Calculated properties

Compound, Space group, System, Theory, Result
ordered W0.25Mo0.75SeTe, "Pmm2, no. 25", "Fe_Mo (site 3 of 3), 1/6 substitution", HSE06, computed maximum gap around the Fermi energy 0.713 eV; computed energy gap between occupied and unoccupied states 0.713 eV
O8SiSn6, "I-4m2, no. 119", "Te_Sn, 1/12 substitution", ωB97X, computed maximum gap around the Fermi energy 6.334 eV; computed energy gap between occupied and unoccupied states 6.334 eV
F6GeHg, "R-3, no. 148", "S_F, 1/24 substitution", r2SCANh, computed maximum gap around the Fermi energy 2.637 eV; computed energy gap between occupied and unoccupied states 2.637 eV; total spin magnetic moment of the cell 1 μB; maximum local spin moment 0.680 μB
H6IrK2Rb, "Fm-3m, no. 225", "Cs_Rb, 1/4 substitution", TPSS, computed maximum gap around the Fermi energy 3.492 eV; computed energy gap between occupied and unoccupied states 3.492 eV